Simulation summary

- YNbN2 (R-3m): HSE06 hybrid DFT electronic DOS in a window of about ±0.2 eV centered on the Fermi energy 0.295 states/eV per atom, mean Fermi velocity ⟨v_F⟩ 6.258 10⁵ m/s, polycrystalline shear modulus in the Voigt-Reuss-Hill approximation 156.2 GPa, Young's modulus (Voigt–Reuss–Hill average) 388.1 GPa, second-order elastic constant C11 444.6 GPa, second-order elastic constant C12 137.5 GPa
- iridium monoboride (P-6m2): DFT (PBEsol) electronic DOS in a window of about ±0.2 eV centered on the Fermi energy 0.402 states/eV per atom, mean Fermi velocity ⟨v_F⟩ 4.441 10⁵ m/s, polarization-averaged intraband plasma energy 5.169 eV, in-plane Drude plasma frequency 5.706 eV, free-carrier plasma energy in the c direction 3.877 eV, direction-averaged resistivity scaling figure of merit (ρ_0λ) 10.65 10⁻¹⁶ Ω m²
- W6IrNi (Pm-3), on the lattice of Nb6IrNi: AM05 electronic DOS in a window of about ±0.2 eV centered on the Fermi energy 1.306 states/eV per atom
- Hf4RhCu (P4/mmm), on the lattice of Hf4RhAu: LDA+SOC electronic DOS in a window of about ±0.2 eV centered on the Fermi energy 0.619 states/eV per atom
- LaYP2 (P4/mmm): DFT-LDA electronic DOS in a window of about ±0.2 eV centered on the Fermi energy 0.119 states/eV per atom
- Li4Co (I4/m): AM05 electronic DOS in a window of about ±0.2 eV centered on the Fermi energy 0.678 states/eV per atom, spin polarization P close to the Fermi level -45.63 %, maximum local spin moment 1.493 μ_B
- cubic Laves phase TaCr2, +2% uniaxial strain along [111]: MN12-SX electronic DOS in a window of about ±0.2 eV centered on the Fermi energy 0.481 states/eV per atom
- Cu3InSnSe2 (R-3m): SG4 electronic DOS in a window of about ±0.2 eV centered on the Fermi energy 0.483 states/eV per atom
- Ba2IrNiO6 (Fm-3m): PBEsol+U electronic DOS in a window of about ±0.2 eV centered on the Fermi energy 0.322 states/eV per atom, spin polarization P close to the Fermi level 43.72 %, maximum local spin moment 1.831 μ_B
- CdRhPdZn (F-43m): DFT-LDA electronic DOS in a window of about ±0.2 eV centered on the Fermi energy 0.223 states/eV per atom, mean Fermi velocity ⟨v_F⟩ 7.903 10⁵ m/s, polycrystalline shear modulus in the Voigt-Reuss-Hill approximation 59.95 GPa, Young's modulus (Voigt–Reuss–Hill average) 162.2 GPa, second-order elastic constant C11 232.7 GPa, second-order elastic constant C12 159.8 GPa
- Sc3Si (Pm-3m): mBEEF electronic DOS in a window of about ±0.2 eV centered on the Fermi energy 1.760 states/eV per atom, mean Fermi velocity ⟨v_F⟩ 2.241 10⁵ m/s
- WReS3Te (P3m1), +3.38% shear strain between [0001] and [1-100]: rVV10 electronic DOS in a window of about ±0.2 eV centered on the Fermi energy 0.396 states/eV per atom, strain energy 0.805 meV/atom, tangential stress 0.338 GPa